formula	space group	method	mean Bader charge on magnesium atoms [e]	mean Bader charge on scandium atoms [e]	mean Bader charge on niobium atoms [e]	mean Bader charge on nitrogen atoms [e]
Nb₃ScMg₄N₈	R3̄m	r²SCAN	1.73	1.86	2.23	-1.93